DFT results

Ni2AgCuAl2 (space group Amm2, orthorhombic), biaxially strained by +2.4% in the (001) plane by EAM (force field) (remark: doubtful: it relaxed to a cell whose proportions differ from the given one's by over 8%) -> volume 17 Å³ per atom